Q: What does HSE06 on r2SCAN geometries give for an O atom (bonded to 4 In; 2.93 Å from the defect) at interstitial H (charge -1; as H on metal; nearest metals In at 1.8 Å, In at 1.9 Å, In at 2.9 Å, In at 3.0 Å and Ga at 3.7 Å) in amorphous indium-gallium oxide (2:1 In:Ga) (remark: such values missed their lab check; a learned potential made the glass; usually not the lowest form at this charge; the sign means little, as η is near 1)?
A: The quadrupole coupling C_Q of ¹⁷O is 1.81 MHz.

Q: What does HSE06 give for the point defect La_Hf in polar orthorhombic HfO2 (space group Pca21) (charge +1, spin 1, about C1 symmetry, nucleus: O with 1 O at 2.08 Å, 2 Hf at 2.10 to 2.11 Å and 1 La at 2.31 Å, 5.23 Å from the atom with the most spin) (remark: a lower, rearranged state exists; the defect's images may have set the spin's place; the electron may be partly the host's own)?
A: The isotropic ¹⁷O hyperfine coupling a is -28.9 MHz, the axial ¹⁷O hyperfine coupling b (A∥ = a + 2b) is -44.0 MHz, the quadrupole coupling eQVzz/h of ¹⁷O is -9.10 MHz, the field-gradient asymmetry η is 0.38, the net spin on the atom (in its Voronoi cell) is 0.534 electrons and the net s spin on the atom (in its PAW sphere) is 0.011 electrons.

Q: What does HSE06 give for O on C's site next to Sc on Si's site in 4H-SiC (space group P63mc) (on the hexagonal site of C and the quasi-cubic site of Si, net spin 1 μB at charge 0 and 0 μB at charge -1) (remark: such values missed their lab check)?
A: The relaxation energy (charge 0, from the geometry of charge -1) is 0.66 eV, the Huang Rhys factor (charge 0, from the geometry of charge -1) is 16, the effective phonon energy (charge 0, along the 0/-1 configuration coordinate) is 38 meV, the relaxation energy (charge -1, from the geometry of charge 0) is 0.54 eV, the Huang Rhys factor (charge -1, from the geometry of charge 0) is 11 and the effective phonon energy (charge -1, along the 0/-1 configuration coordinate) is 45 meV.

Task: estimate the r2SCAN+rVV10 result for a ferroelectric Pca2_1 HfO2(001) film sandwiched between W(110) electrodes under short-circuit conditions (8 cation planes thick, bcc W strained to fit the film, abrupt single-domain model, polarization counted from cubic fluorite, with 1/2 N added for each outermost cation at its top interface, polarized away from the top interface) (remark: the same calculation in HSE06 missed its lab check).
Answer: electron barrier (interface that the polarization points away from) 1.97 eV, electron barrier (interface that the polarization points toward) 2.37 eV, hole barrier (interface that the polarization points away from) 3.01 eV and hole barrier (interface that the polarization points toward) 2.62 eV